Simulation summary

HSE06 predicts that a sheet of Sb2OS2 has an electron affinity of 3.2 eV.

HSE06 predicts that a sheet of ordered TiSeTe₀.₂₅S₀.₇₅ (remark: doubtful) has an electron affinity of 5.2 eV.

AM05 predicts that a sheet of As2Sb2S3Te2Se (remark: doubtful) has an electron affinity of 4.1 eV.

PBEsol predicts that a sheet of KBiCl₄ has an electron affinity of 4.7 eV.

r2SCAN predicts that a sheet of ordered GeSe₀.₂₅S₁.₇₅ (on the lattice of Sn4SeS7) (remark: doubtful) has an electron affinity of 5.9 eV.

r2SCAN predicts that a sheet of boron arsenide (BAs) has an electron affinity of 4.1 eV.

r2SCAN gives a sheet of ordered Zr₀.₅Ti₀.₅SnS₄ (+3% biaxial strain in its plane) an electron affinity of 5.9 eV.

LDA gives a sheet of SnBiSbSe₄ an electron affinity of 5.3 eV.

r2SCAN gives a sheet of ordered In₀.₅Ga₀.₅S (remark: doubtful) an electron affinity of 4.4 eV.

MS2 predicts that a sheet of ordered CdS₀.₅Se₀.₅ (remark: doubtful) has an electron affinity of 4.6 eV.

LDA gives a sheet of Si₃H (-2% biaxial strain in its plane) an electron affinity of 3.8 eV.

WC predicts that a sheet of SnS has an electron affinity of 3.2 eV.

PBEsol predicts that a sheet of ordered InSe₀.₇₅S₀.₂₅ (+2.4% biaxial strain in its plane) (remark: doubtful) has an electron affinity of 4.8 eV.

PBEsol+D3(BJ) predicts that a sheet of SnCdBi4Te8 (remark: doubtful) has an electron affinity of 5.2 eV.

PBE gives a sheet of BiSbTe₃ an electron affinity of 4.5 eV.

PBE predicts that a sheet of SnPtS₂Se₂ (+0.8% biaxial strain in its plane) has an electron affinity of 4.8 eV.